Simulation summary

According to TASK, O vacancy with added N near the amorphous Al2O3/amorphous InGaZnO4 interface (within non-crystalline InGaZnO4, 6.6 Å from interface no. 2) (remark: one site in one model; the defect moves or rebonds away from this site; includes a wider rearrangement of the stack; an unsure charge correction; the same calculation in HSE06 missed its lab check) has an E(+5/-1) − EV, with EV of amorphous InGaZnO4 of 1.06 eV. At the HSE06 level, nitrogen substituting for oxygen near the interface of amorphous SiO2 on amorphous InGaZnO4 (within non-crystalline InGaZnO4, 3.0 Å from interface no. 1) (remark: one site in one model; one charge is only metastable; the glass itself may hold the carrier; includes a wider rearrangement of the stack; an unsure charge correction; its depth differs with its charge; this method missed its lab check) shows an E(+6/+5) − EV, with EV of amorphous InGaZnO4 of -0.82 eV and an E(+4/+3) − EV, with EV of amorphous InGaZnO4 of 2.63 eV.